| Formula | Space group | Case | Theory | Remark | Specific surface energy [J/m2] |
|---|---|---|---|---|---|
| Ca2CdO3 | P-3m1 | (10-10) surface plane, 11.7 Å thick film | DFT (PBEsol) | - | 1.8 |
| MgSc2Hf | R-3m | (10-10) surface plane, 4.6 Å thick film | DFT-LDA | doubtful: it includes the strain energy of another functional's geometry | 1.6 |
| Hf2ZrSiC4 | P3m1 | (11-20) surface, 5.2 Å film | hybrid DFT (HSE06) | - | 1.9 |
| VSnS4 | P21/c | (001) surface plane, 6.2 Å thick film | hybrid DFT (HSE06) | doubtful: it includes the strain energy of another functional's geometry | 0.1 |
| lead hafnate (PbHfO3) | P21/m | (010) surface plane, 10.3 Å thick film | DFT (r2SCAN) | - | 0.8 |
| CoNi | C2/m | (001) surface plane, 3.8 Å thick film | MEAM (force field) | - | 1.8 |
| Ta5WC6 | C2/m | (110) surface plane, 8.9 Å thick film | hybrid DFT (HSE06) | doubtful: it includes the strain energy of another functional's geometry | 2.5 |
| CaAg2ZnF8 | C2/m | (010) surface plane, 10.3 Å thick film | DFT (PBEsol) | - | 0.3 |
| Cs2HfCl4Br2 | C2/m | (110) surface plane, 12.7 Å thick film | TM | doubtful: it includes the strain energy of another functional's geometry | 0.1 |
| NbRh8 | I4/mmm | (100) surface plane, 8.1 Å thick film | DFT (r2SCAN) | - | 2.6 |
| BaAuO2 | R-3m | (11-20) surface plane, 4.2 Å thick film | DFT (PBEsol) | - | 0.4 |
| MgYSc2Zn4 | R-3m | (10-10) surface plane, 6.8 Å thick film | hybrid DFT (HSE06) | doubtful: it includes the strain energy of another functional's geometry | 1.3 |